{"compound": "1T-tantalum disulphide", "method": "HSE06+D3(BJ)", "density of states N(E) averaged over approximately EF ± 0.4 eV [states/eV per atom]": 0.350}
{"compound": "tetragonal Bi2Ca2Sr2S", "space_group": "I4/mmm", "system": "(100)-oriented surface, d_slab = 5.2 Å", "method": "HSE12", "E_vac − E_VBM [eV]": 3.75}
{"compound": "rhombohedral Co3FeMg2", "space_group": "R-3m", "system": "Zn at the Co position, site fraction 1/12", "method": "GGA-PBEsol", "substitutional energy [eV]": -0.22}
{"compound": "tetragonal ordered Cd0.8Zn0.2Te", "space_group": "I-4", "system": "(100)-oriented surface, d_slab = 10.1 Å", "method": "GGA-PBEsol", "E_vac − E_VBM [eV]": 5.11}
{"compound": "monoclinic SnAg5Se6", "space_group": "C2/m", "system": "(010)-oriented surface, d_slab = 5.8 Å", "method": "HSE06", "density of states N(E) averaged over approximately EF ± 0.2 eV [states/eV per atom]": 0.320}
{"compound": "rhombohedral CrFrSe2", "space_group": "R3m", "system": "(11-20)-oriented surface, d_slab = 7.7 Å", "method": "revTPSS", "EA [eV]": 2.16}
{"compound": "tetragonal Al2Pt2FeMnTi2", "space_group": "P-4m2", "system": "Ag at the Fe position, site fraction 1/4", "method": "GGA-PBEsol", "remark": "doubtful", "density of states N(E) averaged over approximately EF ± 0.4 eV [states/eV per atom]": 0.529, "spin polarisation near the Fermi level [%]": 4.22, "net spin magnetic moment per cell [μB]": 2.105, "largest local magnetic moment (spin contribution) [μB]": 1.465}
{"compound": "monoclinic KHO", "space_group": "P21/c", "system": "(010)-oriented surface, d_slab = 5.9 Å", "method": "optB88-vdW", "EA [eV]": 0.39}
{"compound": "orthorhombic rubidium pentafluoroantimonate(III)", "space_group": "Cmcm", "system": "(001)-oriented surface, d_slab = 10.2 Å", "method": "r²SCAN", "EA [eV]": 1.48}
{"compound": "Cd2OS", "space_group": "Cm", "system": "(010) surface, 9.7 Å film", "method": "HSE06", "surface energy per unit area [J m⁻²]": 0.45}
{"compound": "trigonal Al5Ni", "space_group": "P-3m1", "system": "(11-20)-oriented surface, d_slab = 7.0 Å", "method": "GGA-PBEsol", "remark": "doubtful", "density of states N(E) averaged over approximately EF ± 0.2 eV [states/eV per atom]": 0.422}
{"compound": "monoclinic VP2O7", "space_group": "P21", "method": "AM05", "largest local magnetic moment (spin contribution) [μB]": 0.986}
{"compound": "CoAu2AgIn", "space_group": "P3m1", "system": "Al substituting for Co, 1 in 6", "method": "PBEsol+DMFT", "largest persistent d-electron local moment in the paramagnet [μB]": 1.267, "highest instantaneous on-site magnetic moment of the d electrons [μB]": 1.722}
{"compound": "rhombohedral CoMn4Te6", "space_group": "R-3", "method": "GGA-PBEsol", "elastic constant C13 [GPa]": 30.43, "elastic constant C33 [GPa]": 76.07, "elastic constant C44 [GPa]": 45.78, "highest Gamma-point phonon wavenumber of the calculated cell [cm^-1]": 227.1, "largest local magnetic moment (spin contribution) [μB]": 3.184, "E_mix (ref. Co5Te6 and Mn5Te6, both R-3) [meV atom⁻¹]": 15.79}
{"compound": "orthorhombic ordered Ta7Mo0.5W0.5", "space_group": "Cmmm", "method": "EAM (force field)", "shear sound speed (polycrystalline) [km s⁻¹]": 2.104, "ΘD (elastic) [K]": 269.9}
{"compound": "monoclinic ordered ZrW0.5Mo0.5S4", "space_group": "Pm", "method": "r²SCAN+D3(BJ)", "cell parameter a [Å]": 5.897, "b [Å]": 3.329, "unit cell dimension c [Å]": 12.29}
{"compound": "tetragonal La2Sb", "space_group": "P4/nmm", "system": "(101)-oriented surface, d_slab = 8.2 Å", "method": "r²SCAN+SOC", "remark": "doubtful: it includes the strain energy of another functional's geometry", "surface energy per unit area [J m⁻²]": 0.96}
{"compound": "Sr3Pd8Au", "space_group": "C2/m", "system": "neutral Pd-on-Sr antisite (16-fold site), 36-atom cell", "method": "GAM", "density of states N(E) averaged over approximately EF ± 0.4 eV [states/eV per atom]": 0.755}
{"compound": "trigonal Cr8WTa3", "space_group": "P3m1", "method": "HISS", "density of states N(E) averaged over approximately EF ± 0.4 eV [states/eV per atom]": 0.550}
{"compound": "tetragonal ZnAuNi2", "space_group": "P4/mmm", "system": "neutral Au-on-Zn antisite defect, periodic cell with 32 atoms", "method": "GGA-PBEsol", "density of states N(E) averaged over approximately EF ± 0.4 eV [states/eV per atom]": 1.057, "spin polarisation near the Fermi level [%]": -22.74, "net spin magnetic moment per cell [μB]": 3.607, "largest local magnetic moment (spin contribution) [μB]": 0.240}
{"compound": "tetragonal ordered Hf0.5Zr0.5TiMnRu", "space_group": "P-4m2", "method": "WC", "remark": "doubtful: it includes the strain energy of another functional's geometry", "E_mix (ref. ZrTiMnRu and HfTiMnRu, both F-43m) [meV atom⁻¹]": 0.087}
{"compound": "orthorhombic Sr3GeSe4", "space_group": "Pmn21", "method": "MN15", "calculated largest energy gap near the Fermi level [eV]": 3.994, "calculated highest occupied to lowest unoccupied eigenvalue gap [eV]": 3.994}
{"compound": "tetragonal In2ScYN4", "space_group": "P4mm", "system": "(110)-oriented surface, d_slab = 9.4 Å", "method": "HSE06", "surface energy per unit area [J m⁻²]": 0.90}
{"compound": "trigonal IrBaSbO6", "space_group": "P312", "system": "(11-20)-oriented surface, d_slab = 5.3 Å", "method": "GGA-PBEsol", "EA [eV]": 4.70}
{"compound": "TaIrGe", "space_group": "Pnma", "method": "PET-OMat-S (machine-learned potential)", "isotropic shear modulus μ (Hill approximation) [GPa]": 73.97, "Hill-averaged Young's modulus [GPa]": 200.3, "highest Gamma-point phonon wavenumber of the calculated cell [cm^-1]": 280.1, "Poisson's ratio (Voigt–Reuss–Hill average)": 0.354, "longitudinal sound velocity vl (polycrystalline) [km s⁻¹]": 4.574, "shear sound speed (polycrystalline) [km s⁻¹]": 2.175}
{"compound": "Cd2HgTe3", "system": "(100) film, about 14 Å thick ({11-20} on the underlying hexagonal axes), with Se for the outermost Te", "method": "HISS", "EA [eV]": 4.13}
{"compound": "hexagonal CrTa2B6", "space_group": "P6/mmm", "system": "Al at the B position (site 1 of 2), site fraction 1/24", "method": "BEEF-vdW", "density of states N(E) averaged over approximately EF ± 0.4 eV [states/eV per atom]": 0.357, "spin polarisation near the Fermi level [%]": 20.81, "net spin magnetic moment per cell [μB]": 8.789, "largest local magnetic moment (spin contribution) [μB]": 2.201}
{"compound": "trigonal FeNaO6I", "space_group": "P312", "system": "(11-20)-oriented surface, d_slab = 5.0 Å", "method": "r²SCAN", "EA [eV]": 5.53}
{"compound": "tetragonal Ti4SiBi2", "space_group": "I4/mcm", "method": "MACE-MPA-0 (machine-learned potential)", "ΔHf [eV atom⁻¹]": -0.46}
{"compound": "Na2KSb", "system": "(110)-oriented film, slab thickness of about 8 Å", "method": "LDA", "E_vac − E_VBM [eV]": 3.53}
{"compound": "stannite SnCdCu2Te4", "system": "W at the Cd position, site fraction 1/4", "method": "HSE06", "remark": "doubtful: the result may have an error that comes from the set-up or the analysis", "calculated highest occupied to lowest unoccupied eigenvalue gap [eV]": 0.000}
{"compound": "orthorhombic Co3Fe2Mn", "space_group": "Cmmm", "method": "MEAM (force field)", "volume per atom [Å³ per atom]": 11.4}